Computed values

WNb2Mo3Co7 (space group R3m, no. 160), +0.75% equibiaxial strain in (11-20) by r2SCAN meta-GGA -> net magnetization 0.88 Bohr magnetons per atom
O3-sodium chromite (space group R-3m, no. 166) by DFT (PBE) -> volumetric mass density 4.217 g/cm³, nearest-neighbor distance averaged over all atoms 2.119 Å, unit-cell parameter a 3.022 Å, length of lattice vector c 15.98 Å, mean Cr-site bond distance (CN = 6) 2.031 Å [experimental value: a = 2.96, c = 15.9 Å (CsCl2I type)]
niobium monocarbide (space group F-43m, no. 216), -0.75% [111] uniaxial strain by PET-OMat-S (machine-learned potential) -> strain energy 0.334 meV per atom, uniaxial stress (tension positive) -1.121 GPa
Hg3S2Se (space group P3m1, no. 156) by PBE+D3(BJ) (remark: doubtful: it includes the strain energy of another functional's geometry) -> formation energy -0.21 eV/atom